Simulation summary

When AgAu2Sn [Cmc21] is calculated with DFT-r2SCAN, the average distance from Ag to its 8 nearest neighbors is 2.933 Å.